DFT results

m-HfO₂, bismuth atom occupying a hafnium lattice site (BiHf), charge 0, spin 1/2, about C1 symmetry, nucleus: Hf with 7 O at 2.03 to 2.24 Å, 3.93 Å from the atom with the most spin | HSE (remark: this charge is never the stable one; the isotropic part lacks core polarization) | ¹⁷⁷Hf principal hyperfine coupling constant (smallest in magnitude) 4.01 MHz | ¹⁷⁷Hf principal hyperfine coupling constant (middle by magnitude) 4.25 MHz | principal component of A(¹⁷⁷Hf) with the largest absolute value 7.55 MHz